Crystal, Symmetry, Case, Theory, Remark, Result
amorphous InGaZnO4 of low density (4.75 g/cm³), -, "In atom (with a share of the trapped electrons; neighbours O at 2.14, 2.17, 2.19 and 2.54 Å; nearest metal Ga at 2.62 Å; 1.91 Å from the defect) at an O vacancy (charge 0; the missing O was bonded to 2 In and 1 Ga; nearest metals Ga at 1.9 Å, In at 1.9 Å, In at 2.4 Å, Zn at 3.3 Å and Zn at 3.4 Å)", HSE06 ΔSCF on r²SCAN geometries, not checked against measurements; a learned potential made the glass; the structure isn't a minimum in HSE06, In 3d core-level binding energy shift relative to the In average in the defect-free film 0.12 eV
bixbyite indium oxide, "Ia-3, #206", "complex of a carbon dopant on an oxygen site and a fluorine dopant on an oxygen site (C(O)–F(O)), charge -1, atom: In with 1 C at 2.12 Å, 4 O at 2.12 to 2.32 Å and 1 F at 2.66 Å, 2.1 Å from the defect", HSE06 ΔSCF on r²SCAN geometries, "such values missed their lab check, which had only other elements", In 3d BE shift referenced to the same crystallographic site in the pristine host -0.93 eV; In 3d binding energy minus its site-averaged value in the defect-free lattice -0.91 eV
amorphous oxide of In and Ga in the atomic ratio 1:1, -, "In atom (with a share of the trapped electrons; neighbours O at 2.06, 2.20, 2.32, 2.38 and 2.46 Å; nearest metal In at 2.96 Å; 2.99 Å from the defect) at interstitial H (charge -1; as a hydroxyl; nearest metals In at 2.4 Å, In at 2.5 Å, Ga at 2.8 Å, In at 2.9 Å and In at 3.0 Å)", HSE06 ΔSCF on r²SCAN geometries, "not checked against measurements; a learned potential made the glass; it may ionize in a larger cell; metals trap two of the electrons, and in HSE06 such forms are almost never as stable as charge +1; includes a lasting rearrangement of the glass; without the cell's charged background, about 0.2 eV higher per unit of positive charge", In 3d core-level binding energy shift relative to the In average in the defect-free film -0.78 eV
a-In–Ga–Zn–O with cation ratio In:Ga:Zn = 10:1:1, -, "In atom (neighbours O at 2.09, 2.13, 2.15, 2.23 and 2.27 Å; H at 1.98 Å; nearest metal In at 3.12 Å; 1.98 Å from the defect) at interstitial H (charge -1; as H on metal; nearest metals In at 2.0 Å, In at 2.0 Å, In at 2.5 Å, In at 3.0 Å and Zn at 3.1 Å)", LAK ΔSCF on r²SCAN geometries, "not checked against measurements; a learned potential made the glass; usually not the lowest form at this charge; without the cell's charged background, about 0.2 eV higher per unit of positive charge", In 3d core-level binding energy shift relative to the In average in the defect-free film -0.40 eV